crystal	system	theory	remark	H-H distance at the transition state (a bond that the reaction forms) [Å]	Ge-H distance at the transition state (a bond that the reaction breaks, shorter of two) [Å]	Ge-H distance at the transition state (a bond that the reaction breaks, longer of two) [Å]	lower bound on the transition state's imaginary frequency [cm-1]
H-covered Si(001)-2×1, with its top three layers of Ge	reaction H* + H* → H2(g) (recombinative desorption) at the two atoms of one dimer (Ge-H and Ge-H), surface cell area 2.36 nm²	r2SCAN+rVV10	other bonds change too; the surface rearranged as it relaxed	1.07	1.72	2.00	1219